Calculated properties

Task: estimate the r²SCAN+rVV10 result for Ba-doped SrTiO3 perovskite (1 Ba replacing Sr per 4 f.u.) ((001) film at -2% biaxial strain, space group Cmm2) (remark: not checked against measurements; for one orientation of the dopants; its symmetry isn't settled).
Answer: average distance from Ba to its bonded neighbors 2.776 Å, shortest Ba bond length 2.721 Å, Ba effective coordination number 11.8, maximum Ba displacement from the ideal position 0.09 Å, average distance from Sr to its bonded neighbors 2.741 Å and shortest Sr bond length 2.654 Å

Q: What does r²SCAN+rVV10 give for the 180-degree domain wall lying in the (110) plane of tetragonal BaTiO3 (at -0.5% biaxial strain across the polar axis)?
A: The avg. Ba bond length, mid-domain is 2.827 Å, the avg. Ti bond length, mid-domain is 2.002 Å, the avg. Ba bond length, DW region is 2.828 Å, the avg. Ti bond length, DW region is 2.002 Å, the d_mean(Ba) at the domain-wall-motion transition state is 2.828 Å and the d_mean(Ti) at the domain-wall-motion transition state is 2.002 Å.